Simulation summary

revPBE gives Ba<sub>2</sub>Mn<sub>3</sub>As<sub>2</sub>O<sub>2</sub> [I-4m2] (-1% uniaxial strain along [110]) a computed band gap E<sub>g</sub> of 0.00 eV.
DFT (LDA) gives ordered InP<sub>0.5</sub>As<sub>0.5</sub> [P3m1] (remark: doubtful: the k-mesh, or the interpolation on it, may be too coarse) a G<sub>H</sub> of 25.36 GPa, a VRH Young's modulus of 67.12 GPa, an elastic stiffness coefficient c<sub>11</sub> of 100.4 GPa, an elastic stiffness coefficient c<sub>12</sub> of 55.62 GPa, a Poisson's ratio (Voigt–Reuss–Hill average) of 0.323 and an empirically estimated Vickers hardness of 3.829 GPa.